DFT results

| formula | symmetry | system | theory | remark | substitution energy [eV] |
|---|---|---|---|---|---|
| Pt2 Sc1 Sn1 | P63/mmc | Zn on the Sn site, 1 of 8 replaced | OFR2 | doubtful: it includes the strain energy of another functional's geometry | 0.3 |
| Ge3 Ni4 Si5 Ti4 | Pm | Co on the Ni site (site 1 of 4), 1 of 8 replaced | vdW-DF2 | doubtful: it includes the strain energy of another functional's geometry | 0.1 |
| Cd1 F6 Li1 Rb2 | Fm-3m | Na on the Li site, 1 of 4 replaced | DFT (LDA) | doubtful: it includes the strain energy of another functional's geometry | 0.8 |
| Cu5 S7 Si2 | P1 | Ni on the Cu site (site 3 of 3), 1 of 10 replaced | DFT (r2SCAN) | - | 0.0 |